First-principles data

Compound & Space group & Case & Method & Remark & Result \\
\hline
beta-Si3N4 & P63/m & Sn on Si's site, in its lowest form at each charge & DD-r2SCAN & not checked against measurements & relaxation volume (charge -2, Fermi level at the valence band top) 10.0 Å³; relaxation volume (charge -2, Fermi level at the conduction band bottom) 5.5 Å³; slope of the formation energy with tensile biaxial strain in the (001) plane (charge -2, Fermi level at the valence band top) -361 meV/%; slope of the formation energy with tensile strain under uniaxial stress along [100] (charge -2, Fermi level at the valence band top, minimum over orientations) -254 meV/%; slope of the formation energy with tensile strain under uniaxial stress along [100] (charge -2, Fermi level at the valence band top, maximum over orientations) 30 meV/% \\
diamond cubic elemental silicon & Fd$\bar{3}$m, #227 & interstitial tin (Sn$_{i}$), in the lowest form on its migration path & PBEsol & the same calculation in r2SCAN missed its lab check & relaxation volume (charge +2, Fermi level at the valence band top) 23.0 Å³; relaxation volume (charge +2, Fermi level at the conduction band bottom) 17.0 Å³ \\
scandium trialuminide (Al$_{3}$Sc) & Pm$\bar{3}$m, #221 & antisite–interstitial pair (Sc_Al + Al_i), lowest such form found & r²SCAN & - & relaxation volume (108-site supercell) 36.4 Å³ \\
monoclinic hafnium(IV) oxide & - & interstitial molybdenum (Mo$_{i}$), in its lowest form at each charge & DD-r2SCAN & not checked against measurements & relaxation volume (charge +1, Fermi level at the valence band top) 17.0 Å³; relaxation volume (charge +1, Fermi level at the conduction band bottom) 18.2 Å³ \\
α-aluminum(III) oxide & - & substitutional ruthenium impurity at the aluminum site (RuAl), in its lowest form at each charge & DD-r2SCAN & not checked against measurements & relaxation volume (charge +1, Fermi level at the valence band top) 6.0 Å³; relaxation volume (charge +1, Fermi level at the conduction band bottom) 14.0 Å³ \\
B1 magnesium monoxide & - & fluorine-fluorine pair (FO–FO), in its lowest form at each charge & r²SCAN & not checked against measurements & relaxation volume (charge 0) 15.9 Å³; slope of the formation energy with tensile biaxial strain in the (001) plane (charge 0, minimum over orientations) -285 meV/%; slope of the formation energy with tensile biaxial strain in the (001) plane (charge 0, maximum over orientations) -201 meV/%; slope of the formation energy with tensile strain under uniaxial stress along [110] (charge 0, minimum over orientations) -173 meV/%; slope of the formation energy with tensile strain under uniaxial stress along [110] (charge 0, maximum over orientations) -96 meV/% \\
4H-SiC & P63mc & interstitial Ag, in the lowest form on its migration path & PBEsol & a rival form or path lies close; not checked against measurements & relaxation volume (charge +1, Fermi level at the valence band top) 18.5 Å³; relaxation volume (charge +1, Fermi level at the conduction band bottom) 18.7 Å³ \\
NiAl & Pm-3m & B on Al's site & r²SCAN & - & relaxation volume (216-site supercell) -7.2 Å³; distance from the defect atom to the nearest Ni atom 2.27 Å; Bader charge of the B defect atom -0.28 e \\
lithium aluminide (LiAl) & Fd$\bar{3}$m, #227 & aluminum-on-lithium antisite defect (AlLi) & r²SCAN & - & relaxation volume (256-site supercell) 4.4 Å³; distance from the defect atom to the nearest Al atom 2.73 Å; Bader charge of the Al defect atom -0.31 e \\
wurtzite aluminium nitride & P6$_{3}$mc, #186 & interstitial carbon (C$_{i}$), in its lowest form at each charge & DD-r2SCAN & not checked against measurements & relaxation volume (charge +2, Fermi level at the valence band top) 12.5 Å³; relaxation volume (charge +2, Fermi level at the conduction band bottom) 26.5 Å³; slope of the formation energy with tensile biaxial strain in the (001) plane (charge +2, Fermi level at the valence band top) 5 meV/%; slope of the formation energy with tensile strain under uniaxial stress along [100] (charge +2, Fermi level at the valence band top) 2 meV/% \\
diamond-cubic germanium & Fd$\bar{3}$m, #227 & magnesium at a substitutional site (MgGe), in its lowest form at each charge & r²SCAN & - & relaxation volume (charge -1, Fermi level at the valence band top) 11.0 Å³; relaxation volume (charge -1, Fermi level at the conduction band bottom) 3.5 Å³; slope of the formation energy with tensile biaxial strain in the (001) plane (charge -1, Fermi level at the valence band top) -64 meV/%; slope of the formation energy with tensile strain under uniaxial stress along [110] (charge -1, Fermi level at the valence band top, minimum over orientations) -55 meV/%; slope of the formation energy with tensile strain under uniaxial stress along [110] (charge -1, Fermi level at the valence band top, maximum over orientations) -8 meV/% \\
cuprite red copper oxide & - & substitutional chlorine impurity at the oxygen site (ClO), in its lowest form at each charge & DD-r2SCAN & not checked against measurements & relaxation volume (charge +1, Fermi level at the valence band top) 18.7 Å³; relaxation volume (charge +1, Fermi level at the conduction band bottom) 22.0 Å³; slope of the formation energy with tensile biaxial strain in the (001) plane (charge +1, Fermi level at the valence band top) -37 meV/%; slope of the formation energy with tensile strain under uniaxial stress along [110] (charge +1, Fermi level at the valence band top) -11 meV/% \\
wurtzite GaN & P63mc & Si on Ga's site next to a vacancy of Ga, in the lowest form on its migration path & PBEsol & a rival form or path lies close; not checked against measurements & relaxation volume (charge -2, Fermi level at the valence band top) -2.9 Å³; relaxation volume (charge -2, Fermi level at the conduction band bottom) -14.1 Å³ \\
rock-salt tantalum(IV) carbide & Fm$\bar{3}$m, #225 & tantalum-site vacancy (VTa) & PBEsol & not checked against measurements & relaxation volume -2.8 Å³; slope of the formation energy with tensile biaxial strain in the (001) plane 99 meV/%; slope of the formation energy with tensile strain under uniaxial stress along [100] 43 meV/% \\
beta-gallium sesquioxide & C2/m, #12 & substitutional lead impurity at the gallium site (PbGa), in its lowest form at each charge & DD-r2SCAN & not checked against measurements & relaxation volume (charge -1, Fermi level at the valence band top) 19.4 Å³; relaxation volume (charge -1, Fermi level at the conduction band bottom) 12.2 Å³; slope of the formation energy with tensile biaxial strain in the (001) plane (charge -1, Fermi level at the valence band top) -381 meV/%; slope of the formation energy with tensile strain under uniaxial stress along [100] (charge -1, Fermi level at the valence band top) -74 meV/% \\
NiSi2 & Fm-3m & C on Si's site & r²SCAN & not checked against measurements & relaxation volume -7.5 Å³; slope of the formation energy with tensile biaxial strain in the (001) plane 46 meV/%; slope of the formation energy with tensile strain under uniaxial stress along [100] 14 meV/% \\
indium gallium zinc oxide (InGaZnO$_{4}$) & P2/m, #10 & nitrogen-tungsten pair (NO–WIn), with its cations ordered, in its lowest form at each charge & DD-r2SCAN & not checked against measurements & relaxation volume (charge +2, Fermi level at the valence band top) 4.2 Å³; relaxation volume (charge +2, Fermi level at the conduction band bottom) 11.5 Å³; slope of the formation energy with tensile biaxial strain in the (001) plane (charge +2, Fermi level at the valence band top) 228 meV/%; slope of the formation energy with tensile strain under uniaxial stress along [100] (charge +2, Fermi level at the valence band top) 40 meV/% \\
C & Fd-3m & Se on C's site, in its lowest form at each charge & r²SCAN & - & relaxation volume (charge +2, Fermi level at the valence band top) 11.6 Å³; relaxation volume (charge +2, Fermi level at the conduction band bottom) 13.3 Å³; slope of the formation energy with tensile biaxial strain in the (001) plane (charge +2, Fermi level at the valence band top) -585 meV/%; slope of the formation energy with tensile strain under uniaxial stress along [110] (charge +2, Fermi level at the valence band top) -289 meV/% \\
α-quartz silicon(IV) oxide & - & fluorine-vacancy pair (FO–VO), in its lowest form at each charge & HSE06 & not checked against measurements & relaxation volume (charge -1, Fermi level at the valence band top) -19.9 Å³; relaxation volume (charge -1, Fermi level at the conduction band bottom) -36.7 Å³; slope of the formation energy with tensile biaxial strain in the (001) plane (charge -1, Fermi level at the valence band top) 60 meV/%; slope of the formation energy with tensile strain under uniaxial stress along [100] (charge -1, Fermi level at the valence band top, minimum over orientations) 7 meV/%; slope of the formation energy with tensile strain under uniaxial stress along [100] (charge -1, Fermi level at the valence band top, maximum over orientations) 61 meV/% \\
hafnium zirconate (HfZrO$_{4}$) & Pc, #7 & substitutional scandium impurity at the hafnium site (ScHf), an ordered alloy, in its lowest form at each charge & DD-r2SCAN & not checked against measurements & relaxation volume (charge -1, Fermi level at the valence band top) 1.0 Å³; relaxation volume (charge -1, Fermi level at the conduction band bottom) -1.2 Å³; slope of the formation energy with tensile biaxial strain in the (001) plane (charge -1, Fermi level at the valence band top) -4 meV/%; slope of the formation energy with tensile strain under uniaxial stress along [100] (charge -1, Fermi level at the valence band top) 24 meV/% \\
cubic Y2O3 & Ia-3 & N on O's site next to a vacancy of Y, in its lowest form at each charge & HSE06 & not checked against measurements & relaxation volume (charge +1, Fermi level at the valence band top) 0.4 Å³; relaxation volume (charge +1, Fermi level at the conduction band bottom) 5.0 Å³ \\
hcp elemental ruthenium & - & tungsten-vacancy pair (WRu–VRu), in the lowest form on its migration path & r²SCAN & a rival form or path lies close; the same calculation in PBEsol missed its lab check & relaxation volume -1.9 Å³ \\
hafnium(IV) silicate (HfSiO$_{4}$) & I4$_{1}$/amd, #141 & interstitial copper (Cu$_{i}$), in the lowest form on its migration path & PBEsol & not checked against measurements & relaxation volume (charge +2, Fermi level at the valence band top) 7.8 Å³; relaxation volume (charge +2, Fermi level at the conduction band bottom) 15.2 Å³ \\
alpha-titanium & - & indium-vacancy pair (InTi–VTi), in the lowest form on its migration path & RPBE & a rival form or path lies close; the same calculation in PBEsol missed its lab check & relaxation volume -2.0 Å³ \\
niobium trialuminide (Al$_{3}$Nb) & I4/mmm, #139 & substitutional silicon impurity at the aluminum site (SiAl), the 2b Al site, D022 structure & r²SCAN & - & relaxation volume (256-site supercell) -3.2 Å³; distance from the defect atom to the nearest Nb atom 2.64 Å; Bader charge of the Si defect atom -1.03 e \\
hexagonal lanthanum sesquioxide & - & zinc-vacancy pair (ZnLa–VLa), in the lowest form on its migration path & r²SCAN & the pair may not be bound; a rival form or path lies close; an unsure charge correction; not checked against measurements & relaxation volume (charge -4, Fermi level at the valence band top) 2.0 Å³; relaxation volume (charge -4, Fermi level at the conduction band bottom) 0.8 Å³ \\
zinc-blende gallium monoarsenide & F$\bar{4}$3m, #216 & oxygen-oxygen pair (OAs–OAs), in its lowest form at each charge & HSE06 & - & relaxation volume (charge +2, Fermi level at the valence band top) -23.8 Å³; relaxation volume (charge +2, Fermi level at the conduction band bottom) 14.0 Å³; slope of the formation energy with tensile biaxial strain in the (001) plane (charge +2, Fermi level at the valence band top, minimum over orientations) 109 meV/%; slope of the formation energy with tensile biaxial strain in the (001) plane (charge +2, Fermi level at the valence band top, maximum over orientations) 130 meV/%; slope of the formation energy with tensile strain under uniaxial stress along [110] (charge +2, Fermi level at the valence band top, minimum over orientations) -33 meV/%; slope of the formation energy with tensile strain under uniaxial stress along [110] (charge +2, Fermi level at the valence band top, maximum over orientations) 139 meV/% \\